Al4 Cu7 Ga1 [P-1], point defect Cu_Al[0] (next to 4 Al and 8 Cu), 24-atom cell, from the pure elements
functional: HSE06
remark: doubtful: it includes the strain energy of another functional's geometry
ΔE_f: -0.04 eV

Hf2 Mn1 Pd9 [P4/mmm], point defect Mn_Hf[0], 24-atom cell, from the pure elements
functional: PET-OMat-S (machine-learned potential)
ΔE_f: 2.67 eV

Au3 Ba2 Pd1 Zn4 [P-4m2], point defect V_Au[0] (4-fold site), 30-atom cell, from the pure elements
functional: MACE-MPA-0 (machine-learned potential)
ΔE_f: 1.03 eV

Ga1 Sn2 Ti6 [P31m], point defect Sn_i[0], 27-atom cell, from the pure elements
functional: PET-OMat-S (machine-learned potential)
ΔE_f: 3.33 eV

Hf4ZrCN4 [I4mm], neutral C vacancy, 50-atom cell, from the pure elements
functional: PET-MAD-S 1.6 (machine-learned potential)
ΔE_f: 2.03 eV

NaAlAsO4F [C2/c], neutral He interstitial, 32-atom cell, from the pure elements
functional: PBEsol
ΔE_f: 0.91 eV

Ga1 Ni2 Ti2 [P4/mbm], point defect Ti_Ga[0], 30-atom cell, from the pure elements
functional: PBEsol
remark: doubtful
ΔE_f: 1.23 eV

As1 Cu5 Pt6 [Immm], point defect V_Pt[0] (next to 1 As, 7 Cu and 4 Pt), 36-atom cell, from the pure elements
functional: PBEsol
ΔE_f: 1.48 eV